Calculated properties

| crystal | system | functional | remark | core-level Sb 3d5/2 binding-energy shift (relative to Sb bonded to 3 N in gaseous Sb(NMe2)3) [eV] | final-state (screening) part of the Sb 3d5/2 shift (relative to Sb bonded to 3 N in gaseous Sb(NMe2)3) [eV] |
|---|---|---|---|---|---|
| OH-terminated α-cristobalite SiO₂(101) bearing 4.9 single Si–OH groups per square nanometer | Sb atom (in C2H6NSb; bonded to N, and to O of the surface) of the adsorbed product of the step O-Sb(NMe2)2* + H → O-Sb(NMe2)* + HNMe2 (earlier: Sb(NMe2)3 binds at O-H and loses NMe2 as HNMe2), coverage 0.61 per nm² | r2SCAN ΔSCF on r2SCAN+rVV10 geometries | not checked against measurements; the product may have lower forms; less sure, as electrons probably drifted into a level that the hole pulls down; about the mean of a spin-split line | 0.37 | -0.46 |